| compound | space group | case | theory | remark | result |
|---|---|---|---|---|---|
| (0001) surface of β-Si3N4 bearing 6.0 NH2 and 6.0 NH per square nanometer | - | band of the symmetric N-H stretch of NH2 bonded to Si (one mode per cell) at the reacting site after the step N-H* + Hf(NEtMe)4 → N-Hf(NEtMe)3* + HNEtMe, 1.5 nm² cell | GGA-PBEsol | not checked against measurements; the product may have lower forms; rough, from few k-points | infrared intensity per cell, sum of the two in-plane polarizations 9.0 km/mol |
| Mo(CH2CHCH2)Cp(CO)2 adsorbed on Mo(321) precovered with 10.8 H per nm² | - | 1.67 nm² cell | rev-vdW-DF2 | an adsorbate's ring lies on the surface, and has nearly left its metal | shortest adsorbate-surface Mo-Mo bond length 2.56 Å; shortest interfacial C–Mo bond, adsorbate C to surface Mo 2.10 Å; shortest interfacial H–Mo bond, adsorbate H to surface Mo 1.94 Å; shortest interfacial O–Mo bond, adsorbate O to surface Mo 2.14 Å; d(C–H) in the adsorbate 1.20 Å; r_max(Mo–C), adsorbate-internal bonds 2.58 Å |
| vacant oxygen site near the boundary between (11-20)-oriented ZnO and its amorphous Al2O3 overlayer | - | 5.3 Å into the amorphous Al2O3 from interface 1, total charge +2, reaction: H in the O vacancy + H on a nearby anion → the vacancy + H2 | HSE06 + transition-state theory with a kT/h prefactor | one path at one site in one model; not checked against measurements | log10 of the ZPE-corrected reverse rate constant in s⁻¹ at 125 °C 1.9; log10 of the ZPE-corrected reverse rate constant in s⁻¹ at 400 °C 6.6 |
| 4H-CSi | P63mc | iron interstitial defect, 4H polytype, charge -2 | r²SCAN | such values missed their lab check | initial-state C 1s core-level binding-energy shift relative to the perfect crystal (single atom 2.0 Å from the defect center, lower value of the 2 inequivalent sites at that distance) -0.76 eV; mean C 1s BE shift vs. defect-free bulk in the initial-state approximation (3 atoms 2.0 Å from the defect centre, higher-valued of 2 groups at this distance) -0.70 eV; initial-state E_B(defective) − E_B(pristine) for C 1s, averaged over 5 atoms 3.6 Å from the defect center -0.71 eV |
| Si-Si back-bond oxidation of corner SiH-Si on an H-saturated Si10 cluster mimicking a (111) silicon face, by H2O2 and HCl in water | - | 3 further explicit waters, etchant at 1 mol/L, its parts already together, one-step oxidation | ωB97M-V/SMD//B3LYP-D4 | this method missed its lab check | free energy of the pre-reaction complex with respect to the isolated reactants at 25 °C 30.6 kJ mol⁻¹; ΔG_TS relative to separated reactants, 2 Si-O bond formations, Si-Si scission, O-O scission and transfer of 2 H, 25 °C 131.4 kJ mol⁻¹; Gibbs free energy change from the separated reactants to the product complex at 25 °C -440.8 kJ mol⁻¹ |
| aqueous cleavage of the Ge-Ge bond of GeH-Ge at a corner of a ten-atom cage cut from germanium and capped with H, as on a (111) face (a cluster model of germanium) by water | - | 3 further explicit waters, in pure water, direct path with no adduct | ωB97M-V/C-PCM//B3LYP-D4 | this method missed its lab check; rough, as its top isn't a saddle; ωB97M-V's barriers for Ge and SiGe are far above those from measured etch rates | activation free energy at 25 °C (largest rise from the reactants or any earlier minimum) 179.5 kJ mol⁻¹; log10 of the pseudo-first-order Eyring rate constant per bond in s⁻¹ at 25 °C in pure water -18.7 |
| aminated m-HfO2(001) surface with bridging NH2 and bridging OH coverages of 3.8 and 3.8 nm⁻², respectively | - | intact adsorbed pyridine, coverage 0.95 per nm² | r²SCAN on r²SCAN+rVV10 geometries | the surface is metastable, as it has a lower form | ΔE_vac relative to the adsorbate-free surface -0.92 eV |
| amorphous In-Ga-Zn oxide (In:Ga:Zn = 2:1:3) | - | O atom (bonded to 1 Ga and 3 Zn at 1.87 to 2.20 Å), defect-free, quenched sample 4 | r²SCAN with semicore states | such values missed their lab check; a learned potential made the glass | ¹⁷O NMR quadrupolar coupling parameter C_Q -2.60 MHz |
| clean GaAs(110) | - | etch step *GaBr + Br2(g) → *GaBr-Br + Br (on 1 As), where Br is shared with Ga (Br2 splitting its Br-Br bond; once the site has reacted with 1 Br2), 1.35 nm² cell | r²SCAN+rVV10 | - | bond length d_Ga–Br in the product for the bond formed in the reaction 2.46 Å |
| NV2 | P-31m | lithium interstitial defect | RPBE on r²SCAN geometries | not checked against measurements | heat of solution of Li from bulk lithium 3.79 eV |
| W(110)-(2×1)-O (θ = 1/2, 3-fold hollow sites) | - | C atom (in C2H6In; bonded to 3 H and In; one of 2 alike) of the adsorbed product of the step InMe3 → InMe2* + Me*, coverage 0.88 per nm² | r²SCAN ΔSCF on r²SCAN+rVV10 geometries | not checked against measurements; the product may have lower forms | ΔBE(C 1s) vs. C bonded to 3 H and In in InMe3(g) (adsorbate-free surface work function added) -1.11 eV; initial-state part of the C 1s shift (relative to C bonded to 3 H and In in gaseous InMe3, after adding the adsorbate-free surface's work function) 1.01 eV; final-state (screening) part of the C 1s shift (relative to C bonded to 3 H and In in gaseous InMe3, after adding the adsorbate-free surface's work function) -2.12 eV |
| amorphous gallium-zinc oxide (2:1 Ga:Zn) | - | O atom (neighbours Ga at 1.97 Å (which has 4 O), Zn at 1.97 Å (4 O), Zn at 2.10 Å (4 O), Zn at 2.11 Å (4 O); 3.89 Å from the defect) at an O vacancy (charge 0; the missing O was bonded to 3 Ga; nearest metals Ga at 1.6 Å, Ga at 1.7 Å, Zn at 3.4 Å, Zn at 3.4 Å and Ga at 3.5 Å), 1 eV broadening, energy scale calibrated to ZnO's measured peak | r²SCAN with half a core hole | such values missed their lab check; a learned potential made the glass; includes a lasting rearrangement of the glass | O K-edge absorption onset at a cross section of 0.25 Mb 532.43 eV; spectral centroid E_c of the oxygen K-edge absorption in the range 528 to 548 eV 538.68 eV; energy position of peak 1 of 3 in the O K-edge X-ray absorption near-edge structure 534.8 eV; O K-edge absorption peak energy (2nd of 3 peaks) 539.6 eV; O K-edge absorption peak energy (3rd of 3 peaks) 545.3 eV |
| gaseous SeCl(NiPr2) | - | name: chloro(diisopropylamido)selenium | G0W0@ωB97X-D3(BJ)//ωB97X-D3(BJ) | not checked against measurements | electron binding energy of occupied level 15, numbered downward from the highest with degenerate levels taken together 20.2 eV; electron binding energy of occupied level 16, numbered downward from the highest with degenerate levels taken together 21.2 eV; electron binding energy of occupied level 17, numbered downward from the highest with degenerate levels taken together 22.6 eV; electron binding energy of occupied level 18, numbered downward from the highest with degenerate levels taken together 23.9 eV; electron binding energy of occupied level 19, numbered downward from the highest with degenerate levels taken together 25.0 eV; electron binding energy of occupied level 20, numbered downward from the highest with degenerate levels taken together 25.3 eV |
| hydroxylated α-Al2O3(0001) with 15.3 bridging OH per nm² | - | reaction O-Zr(NMe2)3* + H2O → O-Zr(NMe2)2(OH)* + HNMe2 (co-reactant's ligand exchange; following O-H* + Zr(NMe2)4 → O-Zr(NMe2)3* + HNMe2; the grafted Zr is bonded to one O and two OH of the surface), 1.37 nm² cell | RPBE//r²SCAN+rVV10 | r2SCAN+rVV10 missed its lab check on barriers; a lower path may exist | barrier height above an intermediate 0.66 eV; TS energy relative to isolated reactants 0.17 eV; E_b,rev from an intermediate state 0.69 eV; overall energy barrier including desorption (largest rise from any state to a subsequent one) 0.66 eV |
| boron outdiffusion at silicon-terminated tetragonal WSi2(112) | - | 1.2 B atoms/nm², from its most stable site up to 2.15 Å deep to that on the surface | r²SCAN+rVV10 on rescaled rev-vdW-DF2 geometries | not checked against measurements | overall barrier height excluding zero-point energy 0.86 eV |
| (Li, Ti)-codoped GaN in the rocksalt structure (2.08% and 4.17% of cation sites, respectively) | - | stress-free, one quasi-random Ga45Ti2LiN48 cell | r²SCAN+rVV10 | this method missed its lab check | energy difference from the wurtzite phase, E − E_wurtzite 782.8 meV per formula unit |
| Hf0.5Zr0.5O2 in the tetragonal P42/nmc structure with Y replacing 12.5% of the cations and F replacing 6.25% of the anions | - | stress-free, one quasi-random Hf14Zr14Y4O60F4 cell | r²SCAN+rVV10 | - | unit-cell volume per cation site 34.04 Å³ |
| gaseous In(NMe2)2 | - | name: bis(dimethylamido)indium | binary-encounter-Bethe (BEB) theory on Hartree-Fock orbitals with an ωB97M-V threshold | this method missed its lab check; its ionization threshold is unsure | maximum of the total ionization cross section σ_ion(E) for electron collisions 20.0 Å² |
| intact O2 molecule in the interstitial space of amorphous In–Ga–Zn oxide (In/Ga/Zn = 1/4/1) | - | mean over sites beside voids | HISS | a learned potential made the glass; not checked against measurements; it may sooner change its charge at most sites; a lower hop is often missed; one hop doesn't show how mobile it is | E_mig of the lowest-barrier single jump of O2 at q = 0 2.32 eV |
| the gas-phase ion-pair formation e⁻ + IrH(chd) → IrH⁻ + chd⁺ + e⁻ | - | chd: 1,3-cyclohexadiene | CCSD(T)//ωB97X-D3(BJ) | not checked against measurements; some of this molecule's thresholds have a large triples correction | thermodynamic energy threshold E_thr at 0 K 9.97 eV |
| a-SiO2 terminated by OH at an areal density of 4.1 nm⁻² | - | band of the rock of CH3 bonded to N (the 3rd highest in wavenumber of 3 such; 2 modes per cell) at the reacting site before the step O-H* + (O)2Hf(C5H5)(NMe2)* → (O)3Hf(C5H5)* + HNMe2 (earlier: HfCp(NMe2)3 binds at O-H and loses NMe2 as HNMe2, then the grafted group loses NMe2 as HNMe2 to another O-H), 1.5 nm² cell | r²SCAN+rVV10 | one small patch, and a learned potential made the glass | contrib. of named motion to band 79 % |
| monoclinic ZrO2 | P21/c | Si on Zr's site next to Si on Zr's site, charge +1, spin 1/2, about C1 symmetry, nucleus: Zr with 7 O at 2.04 to 2.37 Å, 2.16 Å from the atom with the most spin | HSE06 | the isotropic part is numerically unsure by about 3 MHz; the isotropic part lacks core polarization | A(⁹¹Zr) principal value (smallest in magnitude) 8.13 MHz; intermediate-magnitude principal value of the ⁹¹Zr hyperfine tensor 8.94 MHz; largest-magnitude principal value of the ⁹¹Zr hyperfine tensor 9.74 MHz |
| the reaction CH2C(O)CHCC* + O* → CHC(O)CHCC* + OH* on Rh(100) | - | - | harmonic transition-state theory on rev-vdW-DF2 | this method missed its lab check on barriers; the barrier may be too low, as DFT didn't follow the whole path | log10 of the forward reaction rate per site in s⁻¹ at unit coverages and 200 °C -2.0; log10 of the forward reaction rate per site in s⁻¹ at unit coverages and 300 °C 0.4; log10 of the forward reaction rate per site in s⁻¹ at unit coverages and 400 °C 2.2; log10 of the backward rate constant in site⁻¹ s⁻¹ at 300 °C and unit coverages 3.8 |
| amorphous Ga-Zn oxide (Ga:Zn = 5:1) | - | O atom (bonded to 3 Ga; 2.74 Å from the defect) at an O vacancy (charge 0; the missing O was bonded to 3 Ga; nearest metals Ga at 1.4 Å, Ga at 1.6 Å, Ga at 2.0 Å, Ga at 2.8 Å and Zn at 3.1 Å) | r²SCAN | not checked against measurements; a learned potential made the glass; with the core hole its sign may differ | initial-state O 1s core-level binding energy shift relative to the O average in the defect-free film 0.08 eV; defect-induced initial-state shift in the O 1s binding energy of the same atom -0.35 eV |